First-principles data

With r2SCAN+rVV10 with HSE06 band edges, we obtain for P42/mnm SnO2(101) on P42/mnm TiO2(100) a valence band offset ΔE$_v$ (positive if lower in TiO$_2$) of -0.333 eV and a conduction band offset ΔE$_c$ (positive if lower in TiO$_2$) of -0.855 eV.
Calculations on P63/mmc MoS2(0001) on R3m InSe(0001) with r2SCAN+rVV10 with HSE06 band edges yield a valence band offset ΔE$_v$ (positive if lower in InSe) of 0.160 eV and a conduction band offset ΔE$_c$ (positive if lower in InSe) of 0.482 eV.